First-principles data

At the r2SCAN level, a neutral vacancy on the Sb sublattice in hexagonal Sr$_3$Ca$_2$Sb$_3$ (space group P6$_3$/mcm) (32-atom supercell, elemental reference states) shows a formation enthalpy of 3.59 eV.
At the r2SCAN level, a neutral Cu-on-Pd antisite (site 5 of 5) in TaPd14Cu (space group P4/mmm) (32-atom cell, from the pure elements) shows a formation enthalpy of 0.01 eV.
According to HSE06, a neutral Rh-on-Mg antisite in MgTiRh4Zn2 (space group P4/mmm) (32-atom cell, from the pure elements) (remark: doubtful: it includes the strain energy of another functional's geometry) has a formation enthalpy of 2.08 eV.
According to PBEsol, a neutral vacancy on the Mo sublattice (next to 1 C and 2 N) in monoclinic Ti$_5$Mo$_3$C$_2$N$_2$ (space group C2) (36-atom supercell, elemental reference states) has a formation enthalpy of 2.94 eV.
According to r2SCAN, neutral antisite Mo on the Ti sublattice in monoclinic TiMoSe$_4$ (space group Cm) (36-atom supercell, elemental reference states) (remark: doubtful: it includes the strain energy of another functional's geometry) has a formation enthalpy of 0.92 eV.
At the r2SCAN level, neutral antisite Ta on the Mo sublattice (site 2 of 5) in tetragonal TaWMo$_{14}$ (space group P4/mmm) (32-atom supercell, elemental reference states) shows a formation enthalpy of -0.58 eV.
According to PBEsol, a neutral vacancy on the Zn sublattice (site 1 of 2) in tetragonal ZrPt$_5$Zn$_4$ (space group P4/mmm) (40-atom supercell, elemental reference states) has a formation enthalpy of 1.74 eV.
At the HSE06 level, a neutral vacancy on the O sublattice (site 1 of 2) in tetragonal Nb$_2$VO$_6$ (space group P4$_2$/mnm) (36-atom supercell, elemental reference states) (remark: not the ground state; doubtful: it includes the strain energy of another functional's geometry) shows a formation enthalpy of 6.10 eV.
According to PBEsol, neutral antisite Zn on the vanadium sublattice in tetragonal VZn$_2$Ga (space group P4/mmm) (32-atom supercell, elemental reference states) has a formation enthalpy of 1.70 eV.
According to HSE06, a neutral vacancy on the C sublattice (next to 3 Ta and 3 Ti) in trigonal VTiTaC$_3$ (space group P3m1) (24-atom supercell, elemental reference states) (remark: doubtful: it includes the strain energy of another functional's geometry) has a formation enthalpy of 1.02 eV.
At the MACE-MPA-0 (machine-learned potential) level, neutral antisite Mn on the Co sublattice in tetragonal CrMn$_2$Co (space group P4/mmm) (32-atom supercell, elemental reference states) shows a formation enthalpy of 0.48 eV.
According to r2SCAN+D3(BJ)-ATM, a neutral Xe interstitial in CsTe2O6 (space group Fd-3m) (36-atom cell, from the pure elements) (remark: doubtful: it includes the strain energy of another functional's geometry) has a formation enthalpy of 4.17 eV.
At the HSE06 level, a neutral vacancy on the Cu sublattice in trigonal Au$_2$CuSn$_3$ (space group P312) (36-atom supercell, elemental reference states) (remark: doubtful: it includes the strain energy of another functional's geometry) shows a formation enthalpy of 0.38 eV.
At the vdW-DF3-opt1 level, a neutral P vacancy in NaInP (space group C2/m) (36-atom cell, from the pure elements) (remark: doubtful: it includes the strain energy of another functional's geometry) shows a formation enthalpy of 1.35 eV.
At the LDA level, a neutral vacancy on the In sublattice in tetragonal Sc$_5$In$_2$Al (space group I4/mmm) (32-atom supercell, elemental reference states) (remark: doubtful: it includes the strain energy of another functional's geometry) shows a formation enthalpy of 2.51 eV.
According to MS0, a neutral vacancy on the Zn sublattice (site 6 of 7) in triclinic MgZn$_7$S$_7$Te (space group P1) (32-atom supercell, elemental reference states) (remark: doubtful: it includes the strain energy of another functional's geometry) has a formation enthalpy of 3.70 eV.
According to SevenNet-0 (machine-learned potential), a neutral V vacancy (site 3 of 5) in V12RuGe3 (space group Pmmm) (32-atom cell, from the pure elements) has a formation enthalpy of 1.93 eV.
At the TM level, a neutral H interstitial in RhPt2 (space group I4/mmm) (27-atom cell, Pt-rich) (remark: doubtful: it includes the strain energy of another functional's geometry) shows a formation enthalpy of 0.63 eV.
At the r2SCAN level, a neutral Sr interstitial in SrNi4SbAs2 (space group P4/mmm) (32-atom cell, from the pure elements) shows a formation enthalpy of 2.71 eV.
According to PBEsol, a neutral Al vacancy in La5Ru3Al2 (space group I213) (40-atom cell, from the pure elements) has a formation enthalpy of 1.87 eV.
At the SevenNet-0 (machine-learned potential) level, a neutral vacancy on the Ir sublattice in hexagonal Mg$_3$Ir$_2$RhSn$_3$ (space group P-62m) (27-atom supercell, elemental reference states) shows a formation enthalpy of 1.00 eV.
At the MACE-MPA-0 (machine-learned potential) level, a neutral vacancy on the Ge sublattice in wurtzstannite Cu$_2$MnGeSe$_4$ (32-atom supercell, elemental reference states) shows a formation enthalpy of 1.61 eV.
At the r2SCAN+D3(BJ) level, a neutral Ga self-interstitial in trigonal InGa$_7$Se$_5$S$_3$ (space group P3m1) (48-atom supercell, elemental reference states) shows a formation enthalpy of 2.19 eV.
At the r2SCAN level, a neutral vacancy on the N sublattice (site 5 of 5) in monoclinic GaAl$_5$N$_5$P (space group Cm) (36-atom supercell, elemental reference states) shows a formation enthalpy of 5.43 eV.